| Crystal | System | Functional | Remark | Anharmonic wavenumber (Morse estimate) [cm-1] |
|---|---|---|---|---|
| amorphous InGaZnO4 slab bearing 6.9 OH per square nanometer of surface | band of the O-H stretch of hydrogen-bonded OH bonded to Ga and In (one mode per cell) at the reacting site before the step O-H* + MoO2Cl2 → O-MoO2Cl* + HCl, 1.2 nm² cell | r2SCAN+rVV10 | such values missed their lab check in r2SCAN+rVV10; one small patch, and a learned potential made the glass; rough for a hydrogen-bonded group | 3111 |
| α-cristobalite SiO2(101) with 4.9 single silanols per nm² | band of the O-H stretch of weakly hydrogen-bonded OH bonded to Si (one mode per cell) at the reacting site before the step Hf-O-H* + ZnEt2 → Hf-O-ZnEt* + C2H6 (earlier: HfCl4 binds at O-H and loses Cl as HCl, then H2O replaces the grafted group's Cl with OH, releasing HCl (three times)), 1.6 nm² cell | r2SCAN+rVV10 | such values missed their lab check in r2SCAN+rVV10; rough for a hydrogen-bonded group | 3586 |